According to r2SCAN meta-GGA, Si at the Ir/β-Si3N4 coincidence phase boundary, (111) plane of Ir against (0001) plane of β-Si3N4 (A = 1.60 nm² per solute, coincidence lattice of 25:3 surface meshes, azimuthal rotation 30°, Si3N4 strained by 3.2% and 3.2%) (remark: not checked against measurements; an idealized interface, with no sites tried inside the Si3N4; the fracture surfaces are metastable; includes a transfer of charge that parted faces wouldn't have) has a solute free-surface segregation energy, Si3N4 fracture surface vs bulk Ir substitutional site (negative if favourable) of 0.32 eV.
At the DD-PBE0 on HSE06 geometries level, N on O's site next to P on Si's site in ZrSiO4 (I41/amd) (charge -1, spin 1/2, about C1 symmetry, nucleus: O with 1 Si at 1.61 Å and 2 Zr at 2.19 to 2.20 Å, 2.2 Å from the atom with the most spin) (remark: this charge is never the stable one) shows an a_iso(¹⁷O) of 6.25 MHz, an anisotropic part b of the ¹⁷O hyperfine interaction (A∥ = a_iso + 2b) of -1.76 MHz and a N↑ − N↓ in the atom's Voronoi cell of 0.040 electrons.